First-principles data

Calculations on gaseous Ti(OMe)4(OMe2) (name: (dimethyl ether)tetramethoxotitanium) with binary-encounter-Bethe (BEB) theory on G0W0 levels//ωB97X-D3(BJ) (remark: not checked against measurements) yield a total electron-impact ionization cross section at 70 eV of 32.2 Å², a total electron-impact ionization cross section at 100 eV of 32.0 Å², a total electron-impact ionization cross section at 200 eV of 26.2 Å², a total electron-impact ionization cross section at 500 eV of 15.8 Å² and a total electron-impact ionization cross section at 1000 eV of 9.68 Å².
With binary-encounter-Bethe (BEB) theory on G0W0 levels//ωB97X-D3(BJ), we obtain for gaseous Fe(C2Me2)(CO)3 (name: (2-butyne)tricarbonyliron) (remark: not checked against measurements) a total electron-impact ionization cross section at 70 eV of 22.7 Å², a total electron-impact ionization cross section at 100 eV of 23.0 Å², a total electron-impact ionization cross section at 200 eV of 19.5 Å², a total electron-impact ionization cross section at 500 eV of 12.2 Å² and a total electron-impact ionization cross section at 1000 eV of 7.57 Å².
Calculations on gaseous SbH2(OMe) (name: dihydrido(methoxo)antimony) with binary-encounter-Bethe (BEB) theory on G0W0 levels//ωB97X-D3(BJ) (remark: not checked against measurements) yield a total electron-impact ionization cross section at 70 eV of 10.3 Å², a total electron-impact ionization cross section at 100 eV of 9.81 Å², a total electron-impact ionization cross section at 200 eV of 7.61 Å², a total electron-impact ionization cross section at 500 eV of 4.40 Å² and a total electron-impact ionization cross section at 1000 eV of 2.65 Å².